- clean Si(001)-2×1, band of the antisymmetric deformation of SnH3 bonded to Ge (2 modes per cell) at the reacting site after the step SnH4(g) → SnH3* + H* (at neighbouring atoms of two dimers in one row (bare Ge and bare Ge)), 2.4 nm² cell: r2SCAN+rVV10 (remark: the product may have lower forms) ω_harm (intensity-weighted mean) 708 cm-1, harmonic frequency of the deuterated isotopologue (D replacing H) 502 cm-1
- silylated α-cristobalite SiO₂(101) (OSiMe3 coverage 2.4 nm⁻², OH coverage 2.4 nm⁻²), band of the Si-O stretch of OH bonded to Si (mixed with the motion of the slab's own bonds; one mode per cell) at the reacting site before the step O-H* + SiMe3(NMe2) → O-SiMe3* + HNMe2, 1.6 nm² cell: r2SCAN+rVV10 (remark: such values missed their lab check in r2SCAN+rVV10; one of several forms of this termination) harmonic frequency 957 cm-1, harmonic frequency of the deuterated isotopologue (D replacing H) 935 cm-1
- A-La₂O₃, Sr–Si defect pair (Sr_La–Si_La), charge 0, C1 but nearly Cs symmetry, local vibrational mode: the highest of 4, mainly a stretch of O-Si: DFT-r2SCAN (remark: its lab check passed, but had no case like this) harmonic vibrational frequency 863 cm-1, harmonic wavenumber for ²⁸Si → ³⁰Si isotopic substitution at the Si atom of the defect 849 cm-1, harmonic vibrational frequency with ¹⁸O substituted for ¹⁶O at an O site 1.65 Å from the defect Si atom 846 cm-1
- Ge, B–As defect pair (B_Ge–As_Ge), at the measured lattice, charge 0, C3v symmetry, local vibrational mode: the highest of 2, 2-fold degenerate: DFT-r2SCAN harmonic vibrational frequency 537 cm-1, harmonic frequency calculated in the 64-atom host supercell with one k-point 546 cm-1, ω_harm (defect B: ¹¹B → ¹⁰B) 561 cm-1
- OH/NH-terminated β-Si₃N₄(0001) (6.0 OH nm⁻², 6.0 NH nm⁻²), gain peak (mostly the symmetric C-H stretch of CH3 bonded to N) in the infrared difference spectrum (after less before, reacting groups only, field normal to the surface, 20 cm-1 line width) of the step O-H* + Hf(NMe2)4 → O-Hf(NMe2)3* + HNMe2, 1.5 nm² cell: r2SCAN+rVV10 (remark: such values missed their lab check in r2SCAN+rVV10; the product may have lower forms) harmonic frequency 2957 cm-1
- hydroxylated α-Al₂O₃(0001) with a bridging OH density of 15.3 nm⁻², band of the C-C stretch of CH2 bonded to C and Ru (mixed with the C-C stretch of CH3 bonded to C; the lower in wavenumber of 2 such; one mode per cell) at the reacting site after the step Ru(dmbd)(CO)3 → Ru(dmbd)(CO)2* + CO (dmbd = 2,3-dimethylbutadiene), 1.4 nm² cell: rev-vdW-DF2 (remark: such values missed their lab check in r2SCAN+rVV10; the product may have lower forms) harmonic frequency 1254 cm-1
- Ru(0001), with a quarter layer of O in hcp hollows (2×2), band of the antisymmetric C-H stretch of CH3 bonded to Pt (4 modes per cell) at the reacting site after the step Pt(MeCp)Me3 → Pt(MeCp)Me2* + Me*, 1.0 nm² cell: r2SCAN+rVV10 (remark: such values missed their lab check in r2SCAN+rVV10; the product may have lower forms) ω_harm (intensity-weighted mean) 3092 cm-1, anharmonic wavenumber estimated from a Morse potential 2961 cm-1, harmonic frequency of the deuterated isotopologue (D replacing H) 2291 cm-1
- a-InGaZnO₄ surface at a coverage of 6.9 OH/nm², band of the O-H stretch of hydrogen-bonded OH bonded to two Zn (one mode per cell) at the reacting site before the step O-H* + O-AlCl2* → (O)2AlCl* + HCl (earlier: AlCl3 monomer binds at O-H and loses Cl as HCl), 1.2 nm² cell: DFT-PBEsol (remark: such values missed their lab check in r2SCAN+rVV10; one small patch, and a learned potential made the glass; other bonds also changed, which the equation doesn't show) harmonic frequency 3429 cm-1